Computed values

GeSi11 [Cm] by Tersoff (force field) -> lowest optical phonon frequency at Γ (imaginary shown as negative) 132.8 cm-1
W2MoO9 [Cmmm] by SevenNet-0 (machine-learned potential) -> lowest optical phonon frequency at Γ (imaginary shown as negative) -226.2 cm-1
CeRu4P12 [Im-3] by MACE-MPA-0 (machine-learned potential) -> lowest optical phonon frequency at Γ (imaginary shown as negative) 83.49 cm-1
rhombohedral Ge3Sn3N8 [R3] by PET-OMAD-S (machine-learned potential) -> lowest optical phonon frequency at Γ (imaginary shown as negative) 89.70 cm-1
trigonal La2S2Te [P-3m1], with the lattice vectors of Nd2S2Te by r²SCAN -> lowest optical phonon frequency at Γ (imaginary shown as negative) 84.92 cm-1
CdCl2, sheet by DFT-LDA -> lowest optical phonon frequency at Γ (imaginary shown as negative) 132.0 cm-1
2H-WTe2, ε_[1-100] = +1.5%, uniaxial by rev-vdW-DF2 -> lowest optical phonon frequency at Γ (imaginary shown as negative) 18.61 cm-1
cubic Pt2MnGa [Fm-3m], with the lattice vectors of Co2MnGa by PET-OMat-S (machine-learned potential) -> lowest optical phonon frequency at Γ (imaginary shown as negative) 163.4 cm-1
orthorhombic W2S3Se [Pmm2], +2% [001] uniaxial strain, lateral dimensions fixed by PET-OMAD-S+D3(BJ) (machine-learned potential) -> lowest optical phonon frequency at Γ (imaginary shown as negative) 29.92 cm-1
trigonal Sn3S2Te [P-3m1] by GGA-PBE -> lowest optical phonon frequency at Γ (imaginary shown as negative) -59.78 cm-1
monoclinic Ta3NbN4O4 [Cm] by MACE-MPA-0 (machine-learned potential) -> lowest optical phonon frequency at Γ (imaginary shown as negative) 46.21 cm-1
monoclinic InGaAl2O6 [Cm], -3% biaxial strain in (010), no Poisson relaxation by GGA-PBEsol -> lowest optical phonon frequency at Γ (imaginary shown as negative) 95.09 cm-1
In6GaP2As5 [R3m] by PET-MAD-S 1.6 (machine-learned potential) -> lowest optical phonon frequency at Γ (imaginary shown as negative) 26.13 cm-1
tetragonal HgZnTe2 [P-4m2] by PET-MAD-S 1.6+D3(BJ) (machine-learned potential) -> lowest optical phonon frequency at Γ (imaginary shown as negative) 35.11 cm-1
tetragonal Zr3TiN4 [P4/mmm], +1.5% biaxial strain parallel to (001) by GGA-PBE -> lowest optical phonon frequency at Γ (imaginary shown as negative) 135.3 cm-1
tetragonal Pt2NCl [P-4m2], +1.6% biaxial strain in (001), no Poisson relaxation by GGA-PBEsol -> lowest optical phonon frequency at Γ (imaginary shown as negative) 100.6 cm-1